At the r2SCAN+D4+SOC level, Sr4AuZn3 (space group Pmm2, No. 25) ((001) in-plane biaxial strain of -1%) shows a density of states within about 0.2 eV of the Fermi energy of 0.721 states/eV per atom. At the r2SCAN level, Pb3Si13 (space group R3m, No. 160) (at p = 6 GPa) shows a density of states within about 0.4 eV of the Fermi energy of 0.135 states/eV per atom. According to PBEsol, USb2 (space group P4/nmm, No. 129) (+1% uniaxial deformation along [100]) has an optical reflectivity at a wavelength of 589 nm of 54.19 %, a 589 nm refractive index of 3.533, an imaginary part of the refractive index at 589 nm of 3.210, a 193 nm refractive index of 1.296 and an imaginary part of the refractive index at 193 nm of 2.757. At the SOGGA level, Sc6Co2Ru3 (space group Immm, No. 71) shows a ΔE_f of -0.33 eV per atom. According to SevenNet-0 (machine-learned potential), CdInAlSe4 (space group I-4) has a bulk elastic modulus of 24 GPa. Measurements on CdSiO3 (P21/c) find a density of 5100 kg/m³. According to HSE06, CdSiO3 (space group R-3, No. 148) has a ρ of 6.036 g/cm³, an average distance from each atom to its closest neighbor of 1.865 angstrom, a lattice parameter a of 4.878 angstrom, a cell parameter along the c axis of 15.10 angstrom and an average of the 6 shortest interatomic distances from the Si site of 1.802 angstrom. At the PET-OMat-S (machine-learned potential) level, Al2TaC2 (space group C2/c, No. 15) (remark: without LO-TO splitting) shows a top zone-centre optical mode of 735 cm-1. At the mBEEF level, GdTe2 (space group P4/nmm, No. 129) (+2% uniaxial deformation along [001]) shows a spin polarisation in the vicinity of the Fermi level of -15.53 % and a maximum spin magnetic moment on a single atom of 6.843 Bohr magnetons. According to LDA, C2N2O6S2 (space group C2/c, No. 15) (at p = 6 GPa) (remark: doubtful) has a direction-averaged hole mass m_h (harmonic mean) of 4.186 m_e. At the PET-OMat-S (machine-learned potential) level, Ti4Ru2NiAl9 (space group P4mm, No. 99) shows a bulk elastic modulus of 127 GPa. At the vdW-DF2 level, Fe4Co2PtNi3 (space group Amm2) (at 12 GPa) shows a density of states within about 0.2 eV of the Fermi energy of 0.899 states/eV per atom, a spin polarisation in the vicinity of the Fermi level of -19.31 % and a maximum spin magnetic moment on a single atom of 2.553 Bohr magnetons. At the MACE-MPA-0 (machine-learned potential) level, AlPTe2Se2 (space group P1, No. 1) shows a volume of 31.4 Å3/atom. At the HSE06 level, Sn3Se4 (space group C2/m, No. 12) shows a theoretical VBM–CBM gap of 0.00 eV. According to HSE06+D3, C18Br2F10N2S2 (space group P21/c, No. 14) (at p = 8 GPa) has a longest F–X distance (X = first-shell neighbor) of 1.330 angstrom and a volumetric change of -24.00 %. At the TASK level, TaI3Br (space group C2/m, No. 12) shows an electron effective mass of 1.48 m_e. At the RPA@r2SCAN level, Ti2WC2 (space group P4/mbm) (remark: doubtful: it includes the strain energy of another functional's geometry) shows a ΔE_f of -0.38 eV per atom. At the PBEsol level, MnFe3Co2 (space group Pm, No. 6) (remark: doubtful) shows a density of states within about 0.2 eV of the Fermi energy of 1.154 states/eV per atom. At the r2SCAN level, Hf4Zn2Ga5 (space group P2/m, No. 10) shows a volume of 17.3 Å3/atom. According to PBEsol, Ba2PbO2S2 (space group P21/m) has a ΔE_f of -1.65 eV per atom. According to HSE06, CaPt4Ag (space group F-43m, No. 216) (remark: doubtful) has a density of states within about 0.2 eV of the Fermi energy of 0.420 states/eV per atom. According to r2SCAN, AuCuIn2Pb4 (space group P3m1, No. 156) (with the lattice vectors of AuCuIn2Sn4) (remark: doubtful) has a density of states within about 0.2 eV of the Fermi energy of 0.350 states/eV per atom. At the PBEsol level, Y2Pt3Pd3 (space group Pmmm, No. 47) shows a density of states within about 0.2 eV of the Fermi energy of 0.719 states/eV per atom. According to PET-MAD-S 1.6 (machine-learned potential), CsICl6 (space group R-3, No. 148) has a lowest ω_opt(Γ) (< 0 if imaginary) of 38.21 cm-1. According to HSE06, CsNa2Bi (space group Fm-3m, No. 225) (with the lattice vectors of CsNa2Sb) has a theoretical minimum direct band gap of 0.711 eV and a direction-averaged hole mass m_h (harmonic mean) of 0.152 m_e.